Calculated properties

Crystal	System	Theory	Remark	Result
Ni₂(C₅H₅)₂(CO)₂(s) → Ni₂(C₅H₅)₂(CO)₂(g)	molecular crystal, P1̄, Z = 4 (primitive cell), ordered model of the disordered structure	rev-vdW-DF2	this method missed its lab check on differences between like compounds; this functional's sublimation energies depend on the pseudopotentials	E_sub (no ZPE or thermal corrections) 107.7 kJ/mol; enthalpy of sublimation at 298 K, estimated as the static sublimation energy minus 2RT 102.8 kJ/mol; negative of the intermolecular lattice energy 108.9 kJ/mol; energy change on relaxing an isolated molecule from its crystal geometry -1.2 kJ/mol
Si(100)-(2×1), with one OH and one H on each dimer, and every OH on the same side of the row	recoil ejection of H from the surface, PKA: outermost H with 1 H–O bond to the surface, direction: outward normal, cell: 1.18 nm², temperature: 0 K	RPBE on r²SCAN geometries	the same calculation in r2SCAN missed its lab check on differences between elements' cohesive energies	ΔE for removal of neutral H to infinity (all atoms frozen) 4.21 eV
bare Cu(111)	reaction HfCl4 → HfCl3* + Cl* at a full inhibitor layer of (dimethylamino)dimethyl(octyl)silane (bound by SiMe2(nOct)(NMe2) → SiC12H28N* + ½ H2; 1.3 per nm²), 1.48 nm² cell, gas at 10 Pa	transition-state theory on rev-vdW-DF2//r²SCAN+rVV10	not checked against measurements; from a constrained structure, not a true saddle; the inhibitors move aside, over an unknown barrier; the top may be a constrained point on the way into the layer; with estimated vibrations	Arrhenius parameter E_a for the rate constant from the adsorbed state at 250 °C 0.77 eV; log10 of the forward rate constant from the adsorbed state (s⁻¹) at 250 °C 4.7; log k_b (base 10, backward reaction, s⁻¹) at 250 °C 3.3; log10 of forward reaction events per site per second at 250 °C, disregarding the reverse reaction -5.2
elementary step RuCl₂(CO)₂* → RuCl₂(CO)* + CO* on Ru(0001) at an O precoverage of 9.8 nm⁻²	in-plane cell area 1.02 nm²	harmonic transition-state theory on RPBE//rev-vdW-DF2	the layer rearranges into a higher form than its reference, and a lower one may exist; the barrier may be too high, as the path starts above the reactants' lowest state	log10 of the reverse reaction rate per site in s⁻¹ at unit coverages and 300 °C 4.0
alpha-quartz O₂Si	fluorine-vacancy pair (F(O)–V(Si)), net charge -3 e	DFT-r2SCAN	such values missed their lab check; an unsure alignment; the frozen core may make Si's shifts 10 to 20% too large	initial-state Si 2p ΔBE referenced to the defect-free host (1 atom, distance to defect center 1.7 Å, algebraic minimum over 2 nonequivalent sites at that distance) -2.67 eV; initial-state chemical shift of the silicon 2p binding energy, referenced to the perfect lattice, for the atom with the higher value of 2 distinct kinds lying 1.7 Å from the centre of the defect -2.11 eV; Si 2p XPS binding energy shift from the pristine host (initial-state approximation, one atom 3.6 Å away from the defect center) -3.79 eV; Si 2p XPS binding energy shift from the pristine host (initial-state approximation, one atom 4.2 Å away from the defect center) -1.92 eV; Si 2p XPS binding energy shift from the pristine host (initial-state approximation, one atom 4.5 Å away from the defect center) -1.52 eV; Si 2p XPS binding energy shift from the pristine host (initial-state approximation, one atom 5.7 Å away from the defect center) -3.38 eV
ferroelectric orthorhombic O₂Zr	tungsten on the zirconium site (W(Zr))	r²SCAN with HSE06 band edges	the carriers may be the host's own; a charge may not be stable; a further charge may be stable	lowest stable charge state q -4 e
V_O + 1H defect complex in low-density a-InGaZnO₄, ρ = 4.75 g cm⁻³	mean over 3 sites with 3 In around the site, Fermi level at the conduction band minimum, against ½O2 and ½H2	DFT-HSE06	a learned potential made the glass; not checked against measurements	E_form, charge state +1 3.20 eV
adsorbed SiO on Si-terminated NbSi₂(101̄2)	-	detailed balance with unit sticking on r²SCAN+rVV10//rev-vdW-DF2	the same calculation in rev-vdW-DF2 missed its lab check on binding energies	lg(k_des/s⁻¹) at T = 200 °C -15.0; lg(k_des/s⁻¹) at T = 300 °C -9.5; lg(k_des/s⁻¹) at T = 400 °C -5.7
the reaction CH3N(CH3)CH2C(CH2)O* → CH3N(CH3)CHC(CH2)O* + H* on Ni-terminated δ-Ni2Si(100) (axes b < a < c)	-	RPBE//rev-vdW-DF2	not checked against measurements	reaction energy at infinite separation of the adsorbed species 0.40 eV
O(2×1)/Mo(110) with threefold-hollow adsorption at θ_O = 0.5	C atom (bonded to 3 H and Hf, and to 2 Mo of the surface) of intact adsorbed HfCp2Me2, adsorbed at a surface density of 0.89 × 10¹⁴ per cm²	r²SCAN ΔSCF on r²SCAN+rVV10 geometries	not checked against measurements; at best metastable, as a reacted form is lower	core-level C 1s binding-energy shift (relative to C bonded to 3 H and Hf in gaseous HfCp2Me2, after adding the adsorbate-free surface's work function) 1.18 eV; initial-state part of the C 1s shift (relative to C bonded to 3 H and Hf in gaseous HfCp2Me2, after adding the adsorbate-free surface's work function) 3.57 eV; final-state (screening) part of the C 1s shift (relative to C bonded to 3 H and Hf in gaseous HfCp2Me2, after adding the adsorbate-free surface's work function) -2.39 eV
clean TiN(100) surface	Al atom (bonded to 2 C and Cl, and to N of the surface) of intact adsorbed AlMe2Cl, adsorbed at a surface density of 0.86 × 10¹⁴ per cm²	r²SCAN+rVV10	-	d_min(Al–C) 1.97 Å; largest bonded Al–C distance 1.99 Å; Al–Cl bond length 2.23 Å; Al–N bond length to the surface 1.92 Å; height above the topmost non-hydrogen atom of the adsorbate-free surface 2.0 Å
Si₃₀C₁₀O₅₅H₃₀ supercell representing OSG (SiCOH) with 1 terminal methyl per 3 Si	reaction Si-O + H2O → Si-OH + H-O of one molecule with one Si-O bond, a single typical 1.62 Å bond between the attacked Si (bound to 4 O) and the leaving O (bound to 2 Si, bond angle 132°)	PBE0-D3(BJ) on r²SCAN+rVV10 geometries	not checked against measurements; the glass is a bond-switching model	pre-reactive complex energy relative to the separated reactants (free molecule and empty glass) -0.43 eV